DFT results

Calculations on Cs3Li2ScCl2F6 (P-3m1) with r2SCAN meta-GGA (remark: without LO-TO splitting) yield a highest Γ-point phonon frequency of 550 cm-1.